DFT results

r²SCAN run on TaPd2Au6 [C2/m], (001) surface, 12.2 Å film finished: mean distance to the nearest neighbour = 2.791 Å, distance between the film's outermost nuclei = 10.20 Å, shortest distance between two atoms = 2.716 Å